1. PdSnF6 (R-3m): N12 (remark: without LO-TO splitting) ω_max(Γ) 557 cm^-1
2. ZrPt₃TeSe₇ (P3m1), -3% uniaxial strain parallel to [112̄0]: rev-vdW-DF2 volume per atom 22.4 Å³/atom